Q: What does r²SCAN give for Mg2Ta2O7 (P21/c)?
A: The shear modulus is 75 GPa and the elastic modulus (E) is 191 GPa.

Task: estimate the r2SCAN+rVV10 result for As3Ba3In (Pnma).
Answer: shear modulus 20 GPa and elastic modulus (E) 50 GPa

Q: What does r²SCAN give for Y3HfN4 (C2/m)?
A: The shear modulus is 145.8 GPa and the elastic modulus (E) is 350 GPa.

Task: estimate the r²SCAN result for Ag4Se2Te (P1).
Answer: shear modulus 10 GPa and elastic modulus (E) 28 GPa

Task: estimate the r²SCAN result for BCCeNi (P4/nmm).
Answer: shear modulus 78 GPa and elastic modulus (E) 196 GPa

Task: estimate the r²SCAN result for Rb2LiAlH6 (P-3m1).
Answer: shear modulus 14 GPa and elastic modulus (E) 33 GPa

Task: estimate the GGA-PBEsol result for N4ScZr3 (Pm-3m).
Answer: shear modulus 171 GPa and elastic modulus (E) 421 GPa

Task: estimate the r²SCAN result for AsN3Th3 (R3m).
Answer: shear modulus 56 GPa and elastic modulus (E) 148 GPa

Task: estimate the r²SCAN result for Cu3NaO12Ti4 (Im-3).
Answer: shear modulus 111 GPa and elastic modulus (E) 285 GPa

Task: estimate the r2SCAN+rVV10 result for BeGeRh2 (Fm-3m).
Answer: shear modulus 93 GPa and elastic modulus (E) 246 GPa

Task: estimate the r²SCAN result for Al5C3N (P63mc).
Answer: shear modulus 124 GPa and elastic modulus (E) 300 GPa

Task: estimate the r2SCAN+U result for MnSn(BO3)2 (R-3).
Answer: shear modulus 73 GPa and elastic modulus (E) 189 GPa

Q: What does r²SCAN give for GaO6Sm3 (Cmc21)?
A: The shear modulus is 61 GPa and the elastic modulus (E) is 161 GPa.

Task: estimate the r²SCAN result for S4SeZn5 (I-4m2).
Answer: shear modulus 34 GPa and elastic modulus (E) 90 GPa

Task: estimate the r²SCAN result for CLiN (Pnma).
Answer: shear modulus 4 GPa and elastic modulus (E) 11 GPa

Q: What does r2SCAN+rVV10 give for S2SnTa (P63/mmc)?
A: The shear modulus is 33 GPa and the elastic modulus (E) is 87 GPa.